DFT results

Q: What does harmonic transition-state theory on rev-vdW-DF2 give for the reaction AlCpCl* → Al(Cp)* + Cl* on Al/Sc-terminated Al3Sc(111) (remark: this method missed its lab check on barriers)?
A: The log10 of the forward rate constant in s⁻¹ (200 °C) is 10.9, the log10 of the forward rate constant in s⁻¹ (300 °C) is 11.3, the log10 of the forward rate constant in s⁻¹ (400 °C) is 11.5 and the log10 of the backward rate constant in s⁻¹ (300 °C, per site at unit coverages) is 10.3.

Q: What does harmonic transition-state theory on rev-vdW-DF2 give for the Cl ligand transfer (C5H5)TiCl3(a) + Al(CH3)2Cl(a) → (C5H5)TiCl2(a) + Al(CH3)2Cl2(a) on the (110) face of Al3Ti terminated by aluminum (remark: this method missed its lab check on barriers; an adsorbate has partly split; only an estimate, as no saddle converged)?
A: The log10 of the forward rate constant in s⁻¹ (200 °C, per site at unit coverages) is 11.6, the log10 of the forward rate constant in s⁻¹ (300 °C, per site at unit coverages) is 11.4 and the log10 of the forward rate constant in s⁻¹ (400 °C, per site at unit coverages) is 11.3.

Q: What does harmonic transition-state theory on RPBE//rev-vdW-DF2 give for the CH3C(O)NCH + O → CH3C(O)NC + OH reaction with all species adsorbed on Co(0001) (remark: a lower path, on which other bonds change too, may exist)?
A: The log10 of the forward rate constant in s⁻¹ (200 °C, per site at unit coverages) is -0.4, the log10 of the forward rate constant in s⁻¹ (300 °C, per site at unit coverages) is 2.0, the log10 of the forward rate constant in s⁻¹ (400 °C, per site at unit coverages) is 3.8 and the log10 of the backward rate constant in s⁻¹ (300 °C, per site at unit coverages) is -0.7.

Task: estimate the harmonic transition-state theory on optB88-vdW//rev-vdW-DF2 result for CHC(CH)N* → CHCCH* + N* on Si-terminated CoSi2(111) with 16.1 Si/nm² preadsorbed (cell cross-section 1.12 nm^2) (remark: the same calculation in rev-vdW-DF2 missed its lab check on clean surfaces' barriers).
Answer: log10 of the forward rate constant in s⁻¹ (200 °C) 4.1, log10 of the forward rate constant in s⁻¹ (300 °C) 5.7 and log10 of the forward rate constant in s⁻¹ (400 °C) 6.9

Q: What does harmonic transition-state theory on rev-vdW-DF2 give for the reaction NH2NH* → NHNH* + H* on Ru(0001) (remark: this method missed its lab check on barriers)?
A: The log10 of the forward rate constant in s⁻¹ (200 °C) is 3.0, the log10 of the forward rate constant in s⁻¹ (300 °C) is 4.9, the log10 of the forward rate constant in s⁻¹ (400 °C) is 6.2 and the log10 of the backward rate constant in s⁻¹ (300 °C, per site at unit coverages) is 3.0.

Task: estimate the harmonic transition-state theory on RPBE//rev-vdW-DF2 result for the CH2CH + O → CH2C + OH reaction with all species adsorbed on Ir(111).
Answer: log10 of the forward rate constant in s⁻¹ (200 °C, per site at unit coverages) 1.2, log10 of the forward rate constant in s⁻¹ (300 °C, per site at unit coverages) 3.4, log10 of the forward rate constant in s⁻¹ (400 °C, per site at unit coverages) 4.9 and log10 of the backward rate constant in s⁻¹ (300 °C, per site at unit coverages) 1.2

Task: estimate the harmonic transition-state theory on RPBE//rev-vdW-DF2 result for the reaction TiCpCl2* → TiCpCl* + Cl* on Al-terminated γ-TiAl(110) (remark: may include the slab's own magnetism).
Answer: log10 of the forward rate constant in s⁻¹ (200 °C) 10.2, log10 of the forward rate constant in s⁻¹ (300 °C) 10.7, log10 of the forward rate constant in s⁻¹ (400 °C) 11.0 and log10 of the backward rate constant in s⁻¹ (300 °C, per site at unit coverages) 10.9

Task: estimate the harmonic transition-state theory on optB88-vdW//rev-vdW-DF2 result for the reaction Cu(hfac)2* → Cu(CF3C(O)CC(CF3)O)(hfac)* + H* on Al-terminated θ-CuAl2(001) precovered with 3.8 CH3 per nm² (1.83 nm² cell, hfac: hexafluoroacetylacetonate) (remark: the same calculation in rev-vdW-DF2 missed its lab check on clean surfaces' barriers; the surface itself rearranges; it may split as it lands; the search may have missed a lower arrangement of the layer; may be too fast, as any rise to the separated fragments isn't counted).
Answer: log10 of the forward rate constant in s⁻¹ (200 °C) -10.6, log10 of the forward rate constant in s⁻¹ (300 °C) -6.4 and log10 of the forward rate constant in s⁻¹ (400 °C) -3.5

Q: What does harmonic transition-state theory on r2SCAN+rVV10//rev-vdW-DF2 give for the elementary step PtO2* + * → PtO* + O* on Pt(111) (remark: the same calculation in rev-vdW-DF2 missed its lab check on barriers)?
A: The log10 of the forward rate constant in s⁻¹ (200 °C) is 2.1, the log10 of the forward rate constant in s⁻¹ (300 °C) is 4.0, the log10 of the forward rate constant in s⁻¹ (400 °C) is 5.4, the log10 of the backward rate constant in s⁻¹ (300 °C, per site at unit coverages) is 4.5 and the log10 of the reaction probability per collision from the gas (300 °C) is 0.0.

Task: estimate the harmonic transition-state theory on r2SCAN+rVV10//rev-vdW-DF2 result for the reaction TiCl2* → TiCl* + Cl* on Si-terminated TiSi(210) (axes b < c < a) (remark: the same calculation in rev-vdW-DF2 missed its lab check on barriers).
Answer: log10 of the forward rate constant in s⁻¹ (200 °C) 2.6, log10 of the forward rate constant in s⁻¹ (300 °C) 4.4, log10 of the forward rate constant in s⁻¹ (400 °C) 5.7 and log10 of the backward rate constant in s⁻¹ (300 °C, per site at unit coverages) 12.8

Task: estimate the harmonic transition-state theory on r2SCAN+rVV10//rev-vdW-DF2 result for the reaction SiIN(CH3)2* → N(CH3)2* + SiI* on Si-terminated hexagonal MoSi2(10-11) (remark: the same calculation in rev-vdW-DF2 missed its lab check on barriers).
Answer: log10 of the forward rate constant in s⁻¹ (200 °C) 7.2, log10 of the forward rate constant in s⁻¹ (300 °C) 8.3, log10 of the forward rate constant in s⁻¹ (400 °C) 9.0 and log10 of the backward rate constant in s⁻¹ (300 °C, per site at unit coverages) 6.2

Q: What does harmonic transition-state theory on RPBE//rev-vdW-DF2 give for the AlH(CH3)* fragmentation step giving AlH* + CH3* on a NiAl(110) slab with an Al/Ni mixed termination?
A: The log10 of the forward rate constant in s⁻¹ (200 °C) is -1.1, the log10 of the forward rate constant in s⁻¹ (300 °C) is 1.2, the log10 of the forward rate constant in s⁻¹ (400 °C) is 2.8 and the log10 of the backward rate constant in s⁻¹ (300 °C, per site at unit coverages) is 11.5.

Q: What does harmonic transition-state theory on rev-vdW-DF2 give for surface decomposition of CH3OH* to CH2OH* + H* on the Si termination of Mo5Si3(110) (remark: this method missed its lab check on barriers)?
A: The log10 of the forward rate constant in s⁻¹ (200 °C) is 3.7, the log10 of the forward rate constant in s⁻¹ (300 °C) is 5.2, the log10 of the forward rate constant in s⁻¹ (400 °C) is 6.3, the log10 of the backward rate constant in s⁻¹ (300 °C, per site at unit coverages) is 3.1 and the log10 of the reaction probability per collision from the gas (300 °C) is -6.4.

Task: estimate the harmonic transition-state theory on RPBE//rev-vdW-DF2 result for CH2CCHCCH* dissociation to CH2CCH* + CHC* on RuAl(100)-Al.
Answer: log10 of the forward rate constant in s⁻¹ (200 °C) 1.6, log10 of the forward rate constant in s⁻¹ (300 °C) 3.7, log10 of the forward rate constant in s⁻¹ (400 °C) 5.2, log10 of the backward rate constant in s⁻¹ (300 °C, per site at unit coverages) 6.4 and log10 of the reaction probability per collision from the gas (300 °C) -1.1

Task: estimate the harmonic transition-state theory on RPBE//rev-vdW-DF2 result for CH2NH2* dissociation to CH2* + NH2* on NiSi2(111)-Si.
Answer: log10 of the forward rate constant in s⁻¹ (200 °C) 1.8, log10 of the forward rate constant in s⁻¹ (300 °C) 3.7, log10 of the forward rate constant in s⁻¹ (400 °C) 5.0 and log10 of the backward rate constant in s⁻¹ (300 °C, per site at unit coverages) 1.4

Task: estimate the harmonic transition-state theory on RPBE//rev-vdW-DF2 result for the reaction SiOC(CH3)(CHC(CH3)(O))* → acac* + Si* on Co/Si-terminated CoSi(100) (acac: acetylacetonate).
Answer: log10 of the forward rate constant in s⁻¹ (200 °C) 5.3, log10 of the forward rate constant in s⁻¹ (300 °C) 6.7, log10 of the forward rate constant in s⁻¹ (400 °C) 7.7 and log10 of the backward rate constant in s⁻¹ (300 °C, per site at unit coverages) 6.7